First-principles data

With HSE06 on r2SCAN geometries, we obtain for the 24 Zn atoms in a-InGaZnO₄ at a low density of 5.53 g/cm³ (defect-free, quenched sample 8) (remark: such values missed their lab check; a learned potential made the glass) a ⁶⁷Zn C_Q magnitude averaged over all sites of 23.9 MHz, a mean absolute value of C_Q (e²qQ/h) for ⁶⁷Zn in the 20 ZnO4 polyhedra of 24.0 MHz and a mean absolute value of C_Q (e²qQ/h) for ⁶⁷Zn in the 3 ZnO5 polyhedra of 15.5 MHz.